Calculated properties

Cs2SnBrI5 (I4mm), Sb_{Sn} center, 1 of 4 replaced; PBE0 (remark: doubtful); total spin magnetic moment of the cell 0.995 Bohr magnetons
ordered ZrS0.5Se1.5 (P3m1), Br_{Se} center (site 2 of 3), 1 of 12 replaced; rev-vdW-DF2 (remark: doubtful); total spin magnetic moment of the cell 0.321 Bohr magnetons; highest spin magnetic moment among all atomic sites 0.050 Bohr magnetons
NiAl2O4 (Fddd), V_{Al}^× center, supercell of 28 atoms; hybrid DFT (HSE06); total spin magnetic moment of the cell 11 Bohr magnetons; highest spin magnetic moment among all atomic sites 2.002 Bohr magnetons
Hf3ZrO8 (Pmm2), N substituting for O (site 2 of 6), 1 in 16; DFT (r2SCAN); total spin magnetic moment of the cell 1 Bohr magnetons; highest spin magnetic moment among all atomic sites 0.575 Bohr magnetons
θ-Al2O3 (C2/m), F_{O} center (site 2 of 3), with 8.33% fluorine; mBJ; total spin magnetic moment of the cell 1 Bohr magnetons; highest spin magnetic moment among all atomic sites 0.102 Bohr magnetons
Ta2O5 (Cmmm), N_{O} center (site 3 of 3), with 5% nitrogen; DFT-LDA; total spin magnetic moment of the cell 1 Bohr magnetons
Al3As2Sb (I-4m2), Ge_{Al} center (next to 4 As), 1 of 15 replaced; DFT (PBEsol) (remark: doubtful: the moment doesn't fit the electron count, so bands are partly filled on this k-mesh); total spin magnetic moment of the cell 0.629 Bohr magnetons; highest spin magnetic moment among all atomic sites 0.076 Bohr magnetons
GaAl3O6 (R3), Sn substituting for Ga, 1 in 4; DFT-LDA; total spin magnetic moment of the cell 0.926 Bohr magnetons; highest spin magnetic moment among all atomic sites 0.132 Bohr magnetons
ordered Mg0.5Zn0.5O (Cm), V_{Mg}^× center (site 1 of 2), supercell of 36 atoms; DFT (r2SCAN); total spin magnetic moment of the cell 2 Bohr magnetons; highest spin magnetic moment among all atomic sites 0.346 Bohr magnetons
WS2 (P63/mmc), Bi substituting for S, 1 in 16; DFT-LDA (remark: doubtful: the moment doesn't fit the electron count, so bands are partly filled on this k-mesh); total spin magnetic moment of the cell 0.703 Bohr magnetons; highest spin magnetic moment among all atomic sites 0.150 Bohr magnetons
Hf3Si3N8 (R3), H_{i}^× center, supercell of 28 atoms; DFT (r2SCAN) (remark: doubtful: the moment doesn't fit the electron count, so bands are partly filled on this k-mesh); total spin magnetic moment of the cell 0.556 Bohr magnetons; highest spin magnetic moment among all atomic sites 0.097 Bohr magnetons
Y3C2I (P-3m1), V_{C}^× center, supercell of 24 atoms; PBE0 (remark: doubtful); total spin magnetic moment of the cell 0.500 Bohr magnetons; highest spin magnetic moment among all atomic sites 0.052 Bohr magnetons
MnSbS3 (R-3), neutral S-on-Sb antisite, 30-atom cell; DFT (PBEsol); total spin magnetic moment of the cell 1 Bohr magnetons; highest spin magnetic moment among all atomic sites 2.847 Bohr magnetons
Sn4S5Se2Te (Cm), As substituting for Se, 1 in 4; DFT (PBE) (remark: doubtful); total spin magnetic moment of the cell 0.287 Bohr magnetons; highest spin magnetic moment among all atomic sites 0.074 Bohr magnetons
hexagonal BaTiO3 (P63/mmc), neutral O vacancy (site 2 of 2), 30-atom cell; DFT (PBE) (remark: doubtful: the moment doesn't fit the electron count, so bands are partly filled on this k-mesh); total spin magnetic moment of the cell 0.939 Bohr magnetons; highest spin magnetic moment among all atomic sites 0.083 Bohr magnetons
Sc2GaAl3N6 (Cm), V_{N}^× center (next to 1 Al, 1 Ga and 2 Sc), supercell of 36 atoms; DFT (PBE); total spin magnetic moment of the cell 1 Bohr magnetons; highest spin magnetic moment among all atomic sites 0.260 Bohr magnetons